Calculated properties

bare Cu(111), reaction Ru(EtCp)(NC4H4) → Ru(EtCp)* + NC4H4* (Ru(EtCp)(NC4H4) = (ethylcyclopentadienyl)(pyrrolyl)ruthenium) at a full inhibitor layer of aniline (bound by aniline → C6H6N* + ½ H2; 5.4 per nm²), less one molecule per cell,, 1.48 nm² cell
functional: r2SCAN+rVV10
remark: not checked against measurements; a surface atom is drawn up, over an unknown barrier
reaction energy to the adsorbed products, relative to the separated reactants: 1.12 eV

amorphous SiO2 with 4.1 OH per nm², reaction O-[C3H9Si]* + LaCp3 → O-La(C5H5)2* + [C3H9Si]C5H5 (LaCp3 = tris(cyclopentadienyl)lanthanum) at a full inhibitor layer of (dimethylamino)trimethylsilane (bound by SiMe3(NMe2) + H* → SiC3H9* + C2H7N; 2.8 per nm²), 1.45 nm² cell
functional: r2SCAN+rVV10
remark: not checked against measurements; one patch of a glass that a learned potential made; the slab has a lower form
reaction energy to the adsorbed products, relative to the separated reactants: 0.75 eV
reaction energy to the fully separated products, referenced to the separated reactants: 0.68 eV

amorphous MoO3 with 4.1 OH per nm² (a model of molybdenum's native oxide), reaction [C4H9O3P]H* + MoCl5 → [C4H9O3P]MoCl4* + HCl at a full inhibitor layer of butylphosphonic acid (bound by BuPO3H2 + OH* → PC4H10O3* + H2O; 3.4 per nm²), 1.46 nm² cell, gas at 10 Pa
functional: transition-state theory on rev-vdW-DF2//r2SCAN+rVV10
remark: not checked against measurements; a chelated product may be lower; from a constrained structure, not a true saddle; one patch of a glass that a learned potential made; the products lie above the transition state; the separated products may be too high; with estimated vibrations
log10 of the net turnover frequency in s⁻¹ at 250 °C, neglecting competing reactions: -0.5
log10 of the net turnover frequency in s⁻¹ at 400 °C, neglecting competing reactions: -0.1
log10 of the net turnover frequency in s⁻¹ at 550 °C, neglecting competing reactions: 0.2

clean (110)-oriented NiAl surface, bis(ethylcyclopentadienyl)ruthenium adsorbed on a full inhibitor layer of aniline (bound by aniline → C6H6N* + ½ H2; 4.3 per nm²), less one molecule per cell,, surface cell area 0.92 nm²
functional: rev-vdW-DF2//r2SCAN+rVV10
remark: not checked against measurements; crowded by its periodic images
adsorption energy for molecular (undissociated) adsorption, negative if favourable: -0.77 eV

Ru(0001), with a quarter layer of O in hcp hollows (2×2), HfCl4 adsorbed on a full inhibitor layer of (dimethylamino)trimethylsilane (bound by SiMe3(NMe2) → SiC3H9* + C2H6N*; 1.1 per nm²), less one molecule per cell,, 1.76 nm² cell
functional: r2SCAN+rVV10
shortest distance from the molecule's Cl to the surface's Ru: 2.48 Å
shortest distance from the molecule's Hf to the surface's Ru: 2.69 Å
shortest distance from the molecule's Hf to the surface's O: 2.02 Å
elevation of the precursor's Hf above the highest non-hydrogen atom of the undisturbed layer: -1.2 Å
Q_Bader(adsorbate): -0.10 e

amorphous HfO2 surface with an OH density of 6.7 nm⁻², reaction O-H* + GaCl3 → O-GaCl2* + HCl at a full inhibitor layer of aniline (bound by aniline + OH* → C6H6N* + H2O; 4.2 per nm²), less one molecule per cell,, 1.19 nm² slab cell, gas phase at 10 Pa
functional: transition-state theory on optB88-vdW//r2SCAN+rVV10
remark: not checked against measurements; one patch of a glass that a learned potential made; with estimated vibrations
activation energy for reaction out of the adsorbed state from the Arrhenius equation at 250 °C: 0.66 eV
log10[k(250 °C)/s⁻¹] for the adsorbed precursor state reacting: 6.7
log10 of the reverse rate constant in s⁻¹ at 250 °C: 8.4
k_B T² d ln k_des/dT for the gaseous product at 250 °C: 0.36 eV
250 °C desorption rate constant of the gaseous product, as log10(k/s⁻¹): 12.6
log10 of the probability of reaction per gas-surface collision at 250 °C: -0.2

amorphous Ta2O5 with 4.7 OH per nm², carrying the product of O-H* + Mo(PhEt)2 → O-Mo(PhEt)(PhEt·H)*, reaction Mo(PhEt)(PhEt·H)* + H2 → MoH(PhEt)(PhEt·H)* + H* (with that H on an atom that held the fragment), 1.27 nm² cell, gas at 10 Pa
functional: transition-state theory on r2SCAN+rVV10
remark: not checked against measurements; a higher saddle may lie on the way; a lower path may exist; includes a rearrangement of the surface; one patch of a glass that a learned potential made; the adsorbed and transition states count from slightly different forms of the surface; the precursor's own reaction is doubtful; the product can fall back, so it assumes a further step that takes 1 s; the reference surface isn't in its lowest form; the slab has a lower form; the surface rearranged as it relaxed; with estimated vibrations
log10 of the net turnover frequency in s⁻¹ at 150 °C, neglecting competing reactions: -20.7
log10 of the net turnover frequency in s⁻¹ at 250 °C, neglecting competing reactions: -18.4
log10 of the net turnover frequency in s⁻¹ at 350 °C, neglecting competing reactions: -16.9
log10 of the net turnover frequency in s⁻¹ at 450 °C, neglecting competing reactions: -15.8

O-precovered W(110) (θ = 0.5 ML, threefold hollows, 2×1 structure), reaction Ru(EtCp)2 → C14H17Ru* + H* (by C-H scission, on the surface's metal atoms; Ru(EtCp)2 = bis(ethylcyclopentadienyl)ruthenium) at a full inhibitor layer of aniline (bound by aniline → C6H6N* + ½ H2; 3.5 per nm²), less one molecule per cell,, 1.70 nm² slab cell, gas phase at 10 Pa
functional: transition-state theory on optB88-vdW//r2SCAN+rVV10
remark: not checked against measurements; assumes that the H is carried off; with estimated vibrations
log10 of the net turnover frequency in s⁻¹ at 150 °C, neglecting competing reactions: -2.2
log10 of the net turnover frequency in s⁻¹ at 250 °C, neglecting competing reactions: -1.1
log10 of the net turnover frequency in s⁻¹ at 350 °C, neglecting competing reactions: -1.0